compound & system & method & remark & E$_{VBM}$ − E$_{vac}$ (top side) [eV] & conduction-band minimum (CBM) measured from the upper-surface vacuum level [eV] \\
\hline
2L α-In$_2$Se$_3$ (AcBbA/BcCaB, tetrahedral sides inward) & at -1% biaxial strain, sites lettered from the bottom, anions in capitals & optB86b-vdW & not checked against measurements; a layer's own planes slip at some shifts, so it may keep its form only by symmetry & -6.375 & -5.878 \\
an antiparallel bilayer of boron phosphide on MoS2 in AbA Cb stacking & sites lettered from the bottom, anions in capitals, strained to a common lattice & DFT-LDA & not checked against measurements & -5.333 & -4.538 \\